monoclinic BiSb3Se4Te2 in Pm, no. 6, +3% equibiaxial strain in (001), other strain components zero by PBE+D3 (remark: doubtful) -> mh* (harmonic average over directions) 0.239 m₀
HfZrSe4, sheet, +3% uniaxial strain along a shortest lattice vector, other dimensions held by rVV10 -> mh* (harmonic average over directions) 0.160 m₀
orthorhombic MgHf2O5 in Cmcm, no. 63 by LAK (remark: doubtful) -> mh* (harmonic average over directions) 1.089 m₀
Li5SbO5 in C2/m, +3% uniaxial strain along [001], other dimensions held by PBE (remark: doubtful) -> mh* (harmonic average over directions) 2.232 m₀